Calculated properties

stannite copper cadmium germanium sulfide
functional: r2SCAN meta-GGA
percent change of axes for 1 percent of volume (a): 0.30
percent change of axes for 1 percent of volume (c): 0.41

MnMoN$_{2}$ (Pbcm, no. 57)
functional: r2SCAN meta-GGA
percent change of axes for 1 percent of volume (a): 0.34
percent change of axes for 1 percent of volume (b): 0.33
percent change of axes for 1 percent of volume (c): 0.34

Lu$_{6}$IrO$_{12}$ (R-3, no. 148)
functional: r2SCAN meta-GGA
percent change of axes for 1 percent of volume (a): 0.33
percent change of axes for 1 percent of volume (c): 0.35

YAl$_{3}$N$_{4}$ (Cm, no. 8)
functional: r2SCAN meta-GGA
percent change of axes for 1 percent of volume (a): 0.37
percent change of axes for 1 percent of volume (b): 0.32
percent change of axes for 1 percent of volume (c): 0.30

4H(a)-tantalum diselenide
functional: r2SCAN+rVV10
percent change of axes for 1 percent of volume (a): 0.13
percent change of axes for 1 percent of volume (c): 0.74

Ba$_{2}$Pt (R-3m, no. 166)
functional: r2SCAN+rVV10
percent change of axes for 1 percent of volume (a): 0.15
percent change of axes for 1 percent of volume (c): 0.71

barium zinc niobate (Ba$_{3}$ZnNb$_{2}$O$_{9}$) (P-3m1, no. 164)
functional: r2SCAN meta-GGA
percent change of axes for 1 percent of volume (a): 0.34
percent change of axes for 1 percent of volume (c): 0.33

vanadium dioxide(M2)
functional: r2SCAN+U
percent change of axes for 1 percent of volume (a): 0.34
percent change of axes for 1 percent of volume (b): 0.27
percent change of axes for 1 percent of volume (c): 0.39

V$_{3}$S (P4$_{2}$/nbc, no. 133)
functional: r2SCAN meta-GGA
percent change of axes for 1 percent of volume (a): 0.35
percent change of axes for 1 percent of volume (c): 0.29

magnesium pyroborate (Mg$_{2}$B$_{2}$O$_{5}$) (P-1, no. 2)
functional: r2SCAN meta-GGA
percent change of axes for 1 percent of volume (a): 0.50
percent change of axes for 1 percent of volume (b): 0.24
percent change of axes for 1 percent of volume (c): 0.29

MnP2O6 (C2/c)
functional: r2SCAN+U
percent change of axes for 1 percent of volume (a): 0.56
percent change of axes for 1 percent of volume (b): 0.15
percent change of axes for 1 percent of volume (c): 0.37

InPS$_{4}$ (I-4, no. 82)
functional: r2SCAN meta-GGA
percent change of axes for 1 percent of volume (a): 0.48
percent change of axes for 1 percent of volume (c): 0.05

Mg3FeSi2O8 (Pmc21)
functional: r2SCAN+U
percent change of axes for 1 percent of volume (a): 0.31
percent change of axes for 1 percent of volume (b): 0.23
percent change of axes for 1 percent of volume (c): 0.47

calcium orthoborate (Ca$_{3}$(BO$_{3}$)$_{2}$) (R-3c, no. 167)
functional: r2SCAN meta-GGA
percent change of axes for 1 percent of volume (a): 0.16
percent change of axes for 1 percent of volume (c): 0.68

La$_{3}$Re$_{2}$O$_{10}$ (C2/m, no. 12)
functional: r2SCAN meta-GGA
percent change of axes for 1 percent of volume (a): 0.29
percent change of axes for 1 percent of volume (b): 0.12
percent change of axes for 1 percent of volume (c): 0.52

barium tetrafluoroborate (Ba(BF$_{4}$)$_{2}$) (C2/m, no. 12)
functional: r2SCAN meta-GGA
percent change of axes for 1 percent of volume (a): 0.27
percent change of axes for 1 percent of volume (b): 0.25
percent change of axes for 1 percent of volume (c): 0.62